crystal & symmetry & system & method & remark & surface energy [J/m2] \\
\hline
tetragonal ordered Hg$_{0.75}$Zn$_{0.25}$Se & I$\bar{4}$2m, No. 121 & (100) surface plane, 15.0 Å thin film & GAM & doubtful: it includes the strain energy of another functional's geometry & 0.35 \\
Rh5Ni4 & I4/mmm & (101) surface, 9.9 Å film & hybrid DFT (HSE06) & doubtful: it includes the strain energy of another functional's geometry & 1.89 \\
orthorhombic Ba1 Ge1 Ni1 & Cmce, No. 64 & (001) surface plane, 15.4 Å thin film & DFT (r2SCAN) & - & 1.09 \\
HfAuIn & Cmcm & (001) surface, 5.1 Å film & mBEEF & doubtful: it includes the strain energy of another functional's geometry & 1.28 \\
orthorhombic ordered Cd$_{0.2}$Hg$_{0.8}$S$_{0.4}$Se$_{0.6}$ & Imm2, No. 44 & (100) surface plane, 8.5 Å thin film & hybrid DFT (HSE06) & doubtful: it includes the strain energy of another functional's geometry & 0.19 \\
monoclinic Sc3 Se2 Si1 & C2/c, No. 15 & (010) surface plane, 11.4 Å thin film & DFT (r2SCAN) & - & 1.57 \\
TaPd2Au6 & C2/m & (001) surface, 12.2 Å film & DFT (r2SCAN) & - & 1.18 \\
monoclinic Co1 Si1 Ti1 & P2$_1$/m, No. 11 & (010) surface plane, 7.3 Å thin film & hybrid DFT (HSE06) & doubtful: it includes the strain energy of another functional's geometry & 2.80 \\
GaAl4As3Sb2 & I-4m2 & (100) surface, 4.2 Å film & PET-MAD-S 1.6 (machine-learned potential) & - & 0.58 \\
monoclinic Ag2 Ba4 N1 & P2$_1$/m, No. 11 & (010) surface plane, 7.7 Å thin film & DFT-PBEsol & doubtful: the cells may differ in a second way, such as a distortion that only some of them made, so their differences needn't come from the stated change & 0.24 \\
monoclinic ordered Hf$_{0.5}$Ti$_{0.5}$S$_2$ & P2$_1$, No. 4 & (100) surface plane, 11.6 Å thin film & DFT (LDA) & doubtful: it includes the strain energy of another functional's geometry & 0.73 \\
monoclinic Ag1 Bi2 Cl1 Se3 & P2$_1$/m, No. 11 & (010) surface plane, 4.1 Å thin film & DFT (LDA) & doubtful: it includes the strain energy of another functional's geometry & 0.38 \\